Crystal & Symmetry & System & Theory & DOS within ~0.4 eV of E$_F$ [states/eV per atom] \\
\hline
Sc$_2$BiS & R$\bar{3}$m & As at the Bi position, 1 in every 7 substituted & optB88-vdW & 0.506 \\